Compound  Space group  Case  Method  Remark  Result
ordered Hf0.5Zr0.5O2  P21  Hf-site Rh, an ordered alloy  DD-RSH-CAM  -  Rh–O nearest-neighbour bond length for charge -3 2.00 angstrom; off-center displacement of Rh (charge state -3) 0.97 angstrom; Rh–O nearest-neighbour bond length for charge -5 2.02 angstrom; off-center displacement of Rh (charge state -5) 1.28 angstrom
copper dialuminide  I4/mcm  Al-site vanadium  optB86b-vdW on r2SCAN geometries  -  μ(V) 1.76 Bohr magnetons
polar orthorhombic hafnium oxide  Pca21  O vacancy paired with Hf-site Ti, charge +1, spin 1/2, on the O site with 4 Hf at a mean 2.18 Å, about C1 symmetry, nucleus: O with 3 Hf at 2.03 to 2.13 Å, 2.99 Å from the atom with the most spin  HSE06  the electron may be partly the host's own  principal component of A(¹⁷O) with the smallest absolute value -2.26 MHz; intermediate-magnitude principal value of the ¹⁷O hyperfine tensor -2.30 MHz; oxygen-17 hyperfine interaction tensor eigenvalue farthest from zero -4.75 MHz; A_iso^core(¹⁷O) 0.34 MHz
intermediate in the aqueous cleavage of the Ga-N bond of GaCl2(H2O)-NHGa(OH)2(H2O) (a cluster model of GaN) by H2O2 (keeping its O-O bond)  -  3 further explicit waters, etchant at 1 mol/L, a path on which the metal first binds the new group; at this point: with the bond whole and a new group other than water on the metal  B3LYP-D4/C-PCM  -  d(Ga–N) for the bond to the leaving group 1.957 angstrom
initially bare InP(110), after adsorbing 4.1 I per nm²  -  1.47 nm² cell  HSE06//r2SCAN+rVV10  a rebuilt layer, which a real surface needn't reach; r2SCAN+rVV10 missed its lab check on level shifts  ΔV_vac relative to the unmodified surface, referenced to the bulk-like potential in the slab interior 0.93 eV
cobalt (0001) surface, bare before adsorption, with 28.5 × 10¹⁴ H atoms/cm² adsorbed  -  0.63 nm² cell  r2SCAN+rVV10  a lower structure may exist; from a provisional projection  mean H-Co ICOHP (added H bonded to 3 Co, in an hcp hollow) -1.52 eV; mean H-Co bond order ICOBI (added H bonded to 3 Co, in an hcp hollow) 0.21
amorphous oxide with a metal composition of In:Ga:Zn = 1:3:6  -  Zn atom (bonded to 4 O; to 5 O without the defect; 3.22 Å from the defect) at interstitial H (charge -1; as a hydroxyl; nearest metals Zn at 2.6 Å, Zn at 2.6 Å, Zn at 2.6 Å, Ga at 2.7 Å and Zn at 2.7 Å)  LAK on r2SCAN geometries  such values missed their lab check; a learned potential made the glass; metals trap two of the electrons, and in HSE06 such forms are almost never as stable as charge +1; includes a lasting rearrangement of the glass  ⁶⁷Zn quadrupole coupling constant (C_Q) 22.3 MHz
GaAs(111)B-2×2 free of foreign adsorbates  -  reaction Sb(CH3)3(g) → Sb(CH3)2* + CH3* (dissociative adsorption) at two atoms of one trimer (bare As and bare As), 1.66 nm² cell  RPBE//r2SCAN+rVV10  r2SCAN+rVV10 missed its lab check on barriers; a lower path may exist; other bonds change too  barrier for the reverse reaction 1.17 eV
added Ru atom in a-Nb2O5  -  charge +3, mean over cells  DD-PBE0 on r2SCAN geometries  not checked against measurements; a learned potential made the glass; a lower path may be missing  activation barrier for moving 10 Å from the ground-state site 2.01 eV
non-crystalline Al2O3 layer over a non-crystalline InGaZn4O7 underlayer  -  O atom (bonded to 3 Al at 1.82 to 1.88 Å and 1 Zn at 2.23 Å; 4.6 Å from the defect's centre; 0.2 Å into the amorphous Al2O3 from the interface) at an O vacancy (charge +2; 2.2 Å into the amorphous InGaZn4O7 from the interface) in a stack  PBEsol ΔSCF on HSE06 geometries  atoms' shifts narrowly missed their lab check; one small model of the interface  E_B − ⟨E_B⟩ for O 1s (average taken inside the amorphous Al2O3 without the defect) 1.72 eV; oxygen 1s chemical shift excluding final-state screening, referred to the average photoemission line inside the amorphous Al2O3 film without the defect 1.93 eV; core-hole relaxation contribution to the O 1s chemical shift vs. the defect-free a-Al2O3 interior average -0.21 eV
zinc-blende AlP  F-43m  interstitial H, charge -1, no free-carrier scattering, 1e20 defects/cm³  PBEsol (partly with r2SCAN force constants) + T-matrix and Boltzmann transport  the same calculation in r2SCAN missed its lab check on dopants that give free carriers; the defect's scattering is probably a little low; rough, as an atom is too loosely held to be harmonic  LTC at 300 K with the defect modelled as massless and altering only the interatomic force constants 37.9 W m⁻¹ K⁻¹
reaction of adsorbed CH3CH2OH with adsorbed Cl to give adsorbed CH3CH2O and adsorbed HCl on Ir(111) pre-covered with 7.8 Cl atoms per nm²  -  1.03 nm² cell  RPBE//rev-vdW-DF2  not checked against measurements; the layer rearranges into a higher form than its reference, and a lower one may exist; the search may have missed a lower arrangement of the layer  reaction energy at infinite separation of the adsorbed species 0.46 eV